According to GGA-PBEsol, AgH in No. 186 has a volume of 10.8 Å³ per atom.
At the GGA-PBE level, a nanosheet of Cr$_2$PbGeI$_2$ (+1.5% equibiaxial in-plane strain) shows a magnetic moment of 1.36 μB per atom.
At the r²SCAN level, YSc$_2$N$_3$ in No. 71 shows a theoretical smallest direct gap of 0.893 eV.
According to GGA-PBE, α-CaF$_2$ has an electron effective mass of 0.55 electron masses.